1. In2SnS [I-42d], +1.5% biaxial strain in the (001) plane: DFT (r2SCAN) strain perpendicular to the (001) plane -1.706 %
2. ordered Hf0.25Zr0.75O2 [P1], +1.5% biaxial strain in (001), no Poisson relaxation: HSE06@PBE computed minimum direct energy gap 6.057 eV
3. ordered MgGeP1.5As0.5 [C2]: DFT (LDA) V/N 22.4 A^3/atom
4. Pd2AuAl [P4/mmm]: AM05 ΘD (elastic) 281.2 K
5. Hf2ZrNi4Sb4 [I-42m]: DFT-PBEsol lowest optical phonon frequency at Γ (imaginary shown as negative) 95.24 cm-1
6. fluorite-type PtAl2: DFT (r2SCAN) density of states within about 0.2 eV of the Fermi energy 0.379 states/eV per atom, avg. Fermi velocity vF 10.32 10⁵ m/s, GH 44.64 GPa, VRH Young's modulus 121.3 GPa, C11 192.8 GPa, C12 118.3 GPa
7. 1T-HfSe2 [P-3m1]: r2SCAN+rVV10 V/N 25.2 A^3/atom
8. AgKIn2O2 [Cm]: DFT (r2SCAN) V/N 22.1 A^3/atom
9. ZrNbW [Imma]: DFT (r2SCAN) enthalpy of formation -0.04 eV/atom
10. MgSnSi2O7 [C2]: DFT (r2SCAN) enthalpy of formation -2.75 eV/atom
11. MoRh3Al2 [P4/mmm], uniaxial strain ∥ [001]: +1.5%: DFT (LDA) (remark: doubtful: the average over energy may be far from the value at the Fermi level itself, and can even change the other way) density of states within about 0.2 eV of the Fermi energy 0.418 states/eV per atom
12. TaRuFeIn [F-43m]: DFT (r2SCAN) (remark: doubtful: the gap is so narrow that the bands may be crossed or inverted) computed band-gap energy 0.09 eV